Calculated properties

1. low-density a-InGaZnO4 (ρ = 5.53 g/cm³), O atom (neighbours Zn at 1.95 Å (which has 4 O), Zn at 1.99 Å (5 O), In at 2.04 Å (5 O); 4.35 Å from the defect) at an O vacancy (charge +1; the missing O was bonded to 3 In and 1 Ga; nearest metals Ga at 2.2 Å, In at 2.3 Å, In at 2.4 Å, In at 2.8 Å and In at 3.0 Å): LAK on r2SCAN geometries (remark: not checked against measurements; a learned potential made the glass; this form is never the stable one in HSE06) isotropic ¹⁷O hyperfine coupling -36.8 MHz, principal ¹⁷O hyperfine value (smallest in size) -20.2 MHz, principal ¹⁷O hyperfine value (middle in size) -21.0 MHz, principal ¹⁷O hyperfine value (largest in size) -69.1 MHz